According to transition-state theory on r2SCAN+rVV10, the reaction O-H* + HfI4 → O-HfI3* + HI on methylated a-SiO2 (SiOCH model) with 2.8 Si-CH3 and 1.4 OH per nm² (1.45 nm² slab cell, gas phase at 10 Pa) (remark: not checked against measurements; one patch of a glass that a learned potential made; the slab may have a lower form) has an Ea,des of the gaseous product at 250 °C (Arrhenius) of 0.29 eV, a log10 of the attempt frequency for desorption of the volatile product in s⁻¹ at 250 °C of 13.9 and a log10[k_des(product) (s⁻¹)] at 250 °C of 11.1.